First-principles data

niobium(III) nitride (space group Fm-3m, no. 225), under uniaxial tension along [221], all other stress components relaxed by r2SCAN meta-GGA (remark: in r2SCAN the structure is unstable, or nearly so, even before it's strained) -> separation of the niobium–nitrogen neighbours most extended by the load at 0% applied tensile strain 2.206 angstrom, separation of the niobium–nitrogen neighbours most extended by the load at 1% applied tensile strain 2.208 angstrom, separation of the niobium–nitrogen neighbours most extended by the load at 2.5% applied tensile strain 2.213 angstrom, separation of the niobium–nitrogen neighbours most extended by the load at 5% applied tensile strain 2.223 angstrom, separation of the niobium–nitrogen neighbours most extended by the load at 6.2% applied tensile strain 2.229 angstrom, separation of the niobium–nitrogen neighbours most extended by the load at 7.5% applied tensile strain 2.235 angstrom